Calculated properties

At the DFT-LDA level, Hf3Mo2C2N3 in R3m (at 5 GPa) shows an electronic density of states near the Fermi level (within about 0.2 eV) of 0.388 states/eV per atom.
According to r2SCAN meta-GGA, NiCu9 in Cm has an electronic density of states near the Fermi level (within about 0.2 eV) of 0.367 states/eV per atom.
At the HISS level, W4CoAl3 in Cm (on the lattice of Ti4CoAl3) shows an electronic density of states near the Fermi level (within about 0.2 eV) of 0.337 states/eV per atom, a spin polarisation in the vicinity of the Fermi level of 12.52 % and a largest on-site spin moment of 1.962 μB.
At the r2SCAN meta-GGA level, Ga<sub>2</sub>IrBa in R-3m, rhombohedral shows an electronic density of states near the Fermi level (within about 0.2 eV) of 0.644 states/eV per atom, a Fermi-surface average of v<sub>F</sub> of 5.275 10⁵ m/s and a relative energy vs. the Cmcm polymorph of 12.85 meV per atom.
At the DFT (PBEsol) level, Ni<sub>2</sub>Fe<sub>3</sub> in P4/mmm, tetragonal (+0.8% axial strain in the [100] direction) shows an electronic density of states near the Fermi level (within about 0.2 eV) of 0.717 states/eV per atom, a spin polarisation in the vicinity of the Fermi level of -12.61 %, a largest on-site spin moment of 2.532 μB, an energy difference ΔE with respect to the unstrained lattice of 0.811 meV per atom and a uniaxial normal stress (compression negative) of 2.478 GPa. In the lab, unstrained Fe0.6Ni0.4 (alloy, Fm-3m) shows an ordered moment of 2.44 μB (polycrystal, for Fe, 298 K, disordered, neutron scattering).
At the DFT-LDA level, Al<sub>2</sub>Ni<sub>3</sub>PdSc<sub>2</sub> in P3m1, trigonal (remark: doubtful: the average over energy may be far from the value at the Fermi level itself, and can even change the other way) shows an electronic density of states near the Fermi level (within about 0.2 eV) of 0.712 states/eV per atom.
At the DFT (PBEsol) level, Nb4B2GeSe in P-6m2 shows an electronic density of states near the Fermi level (within about 0.2 eV) of 0.349 states/eV per atom.
At the SOGGA level, VAu3 in Pm-3m shows an electronic density of states near the Fermi level (within about 0.2 eV) of 0.890 states/eV per atom, a Fermi-surface average of v<sub>F</sub> of 2.834 10⁵ m/s, a spin polarisation in the vicinity of the Fermi level of 38.76 % and a largest on-site spin moment of 2.458 μB.
At the SCAN level, Ti2Pd3NiGe3 in Amm2 shows an electronic density of states near the Fermi level (within about 0.2 eV) of 0.863 states/eV per atom.
At the DFT (PBEsol) level, Au<sub>2</sub>Ag<sub>5</sub> in C2/m, monoclinic ((100)-plane biaxial strain: +1%) shows an electronic density of states near the Fermi level (within about 0.2 eV) of 0.265 states/eV per atom, an energy difference ΔE with respect to the unstrained lattice of 1.193 meV per atom and a half-trace of the in-plane stress tensor (compression negative) of 1.150 GPa.
According to DFT (PBEsol), CoRu<sub>7</sub>W<sub>2</sub> in P3m1, trigonal has an electronic density of states near the Fermi level (within about 0.2 eV) of 0.893 states/eV per atom, a spin polarisation in the vicinity of the Fermi level of -2.53 % and a largest on-site spin moment of 0.489 μB.
According to MS-B86bl, RhPt3 in Pmmn has an electronic density of states near the Fermi level (within about 0.2 eV) of 1.898 states/eV per atom.
According to vdW-DF-C09, Ge<sub>3</sub>C<sub>2</sub> in I-4m2, tetragonal (6 GPa) has an electronic density of states near the Fermi level (within about 0.2 eV) of 0.311 states/eV per atom.
At the DFT (PBEsol) level, Mo<sub>3</sub>Ru<sub>5</sub> in P4/mmm, tetragonal (remark: doubtful) shows an electronic density of states near the Fermi level (within about 0.2 eV) of 1.123 states/eV per atom.
At the vdW-DF3-opt2 level, Cd<sub>2</sub>HgS<sub>2</sub>Se in I4mm, tetragonal shows an electronic density of states near the Fermi level (within about 0.2 eV) of 0.345 states/eV per atom.
At the r2SCAN meta-GGA level, AuIrBa<sub>2</sub> in R3m, rhombohedral ((0001)-plane biaxial strain: +2.4%) (remark: doubtful: the average over energy may be far from the value at the Fermi level itself, and can even change the other way) shows an electronic density of states near the Fermi level (within about 0.2 eV) of 0.655 states/eV per atom.